Formula, Case, Functional, Remark, Result
wurtzite GaN with La on 8.33% of the cation sites, "(0001) film at -2% biaxial strain, one quasi-random Ga44La4N48 cell", r2SCAN meta-GGA, not checked against measurements, lattice constant a 3.191 Å; lattice constant c 5.326 Å
Zn-doped polar orthorhombic Hf0.5Zr0.5O2 (Pca2₁) with Zn on 3.12% of cation sites and charge-compensating vacancies on 1.56% of O sites, "(111) film, equibiaxial strain 0%, one SQS realization, cell contents Zr16Hf15ZnO63", DFT-LDA, not checked against measurements, lattice constant a 5.195 Å; lattice constant b 5.000 Å; lattice constant c 5.024 Å